Computed values

PET-OMAD-S (machine-learned potential) gives a Zn dopant on an Al site (Zn_Al) (site 3 of 4) in Ru5Rh2Al7 [#10] (1 of 14 replaced) a substitution energy of 1.62 eV.
GGA-PBEsol gives a S dopant on a F site (S_F) in BaRhF6 [#166] (1 of 18 replaced) (remark: doubtful) a substitution energy of 3.08 eV.